DFT results

| formula | symmetry | case | theory | remark | calculated VBM–CBM gap [eV] |
|---|---|---|---|---|---|
| Cr$_{2}$TaNbC$_{4}$ | No. 74 | Imma order with 62% unlike pairs | optPBE-vdW | not the ground state | 0.00 |
| Pb5MgSe3Te3 | P3m1 | - | LAK | - | 0.95 |